{"formula": "m-hafnium oxide", "case": "Ru on the Hf site, charge 0, spin 1, about C1 symmetry, nucleus: Hf with 7 O at 2.04 to 2.22 Å, 3.16 Å from the atom with the most spin", "xc": "PBEsol on HSE06 geometries", "remark": "hardly checked against measurements for such a metal; the isotropic part lacks core polarization", "isotropic hyperfine coupling constant of ¹⁷⁷Hf [MHz]": 10.5, "¹⁷⁷Hf dipolar HFC A_dip (A∥ = A_iso + 2A_dip) [MHz]": 0.62}